Computed values

When Fe (I4/mmm) is calculated with GGA-PBEsol, the density of electronic states g(E) within roughly 0.4 eV on either side of the Fermi level is 1.288 states/eV per atom and the max. atomic spin moment ms is 1.512 μ_B. Experiment gives Fe (γ, Fm-3m) an ordered moment of 0.7 μB (for Fe, neutron diffraction).

We ran GGA-PBE on FeNi₃ (Cmmm) (constrained to the PdNi₃ lattice) and found that its density of electronic states g(E) within roughly 0.2 eV on either side of the Fermi level is 1.136 states/eV per atom, its average Fermi velocity is 2.653 10⁵ m/s, its degree of spin polarisation around EF is -71.43 % and its max. atomic spin moment ms is 2.839 μ_B. Experiment gives unstrained FeNi3 (Cu3Au type (L1_2), Pm-3m) an ordered moment of 2.97 μB (for Fe, 298 K, neutron diffraction and magnetization).

When ScTlSe₂ (R3̄m) is calculated with PBE+U, the calculated minimum direct band gap is 0.968 eV.

When rock-salt calcium monotelluride (under uniaxial strain of -1% in the [001] direction) is calculated with r²SCAN (remark: without LO-TO splitting), the highest phonon wavenumber at q = 0 (without LO–TO splitting) is 173 cm⁻¹.

When CoCu5 (P-3m1) is calculated with MACE-MPA-0 (machine-learned potential), the B0 is 137 GPa.

When 1T-platinum(IV) selenide is calculated with PBE+D3(BJ), the a-axis length is 3.772 Å, the lattice parameter c is 4.806 Å, the mass per unit volume is 9.902 g/cc, the average nearest-neighbor distance ⟨dNN⟩ is 2.527 Å, the minimum first-shell coordination distance d_min of Pt is 2.527 Å and the longest Pt–neighbour distance in the first coordination sphere is 2.527 Å. As measured, PtSe2 (P-3m1) has a = 3.724, c = 5.062 Å (trigonal, C6) and a density of 9.53 g/cm³.

We ran GGA-PBEsol on In3Ga2N3As2 (Imm2) and found that its cell volume per atom is 17.8 Å³ per atom.

When Ge₃Si₃N₈ (C2) (under uniaxial strain of -1.2% in the [001] direction) is calculated with LDA, the strain energy is 0.936 meV per atom and the uniaxial stress (tension positive) is -2.375 GPa.

We ran GGA-PBEsol on GeS (P63mc) (at 2 GPa) and found that its mass per unit volume is 3.780 g/cc. As measured, GeS (amorphous) at ambient pressure has a density of 3.31 g/cm³ (red-brown form, specific gravity).

When NbMoCo₂Si₂ (Pmn2₁) is calculated with GGA-PBE, the mass per unit volume is 7.728 g/cc, the average nearest-neighbor distance ⟨dNN⟩ is 2.377 Å, the a-axis length is 3.613 Å, the b is 6.163 Å, the lattice parameter c is 7.004 Å and the mean distance d_avg of the 11 nearest atoms from the Nb site is 2.726 Å.

We ran GGA-PBE on KNa₂SbI₆ (P4/m) and found that its a-axis length is 8.732 Å, its lattice parameter c is 6.216 Å, its mass per unit volume is 3.392 g/cc and its average nearest-neighbor distance ⟨dNN⟩ is 3.173 Å.

We ran rVV10 on CrPtS₄ (P2/m) and found that its a-axis length is 5.103 Å, its b is 3.549 Å, its lattice parameter c is 6.086 Å, its mass per unit volume is 5.654 g/cc, its average nearest-neighbor distance ⟨dNN⟩ is 2.400 Å and its β angle of the conventional unit cell is 90.31 degrees.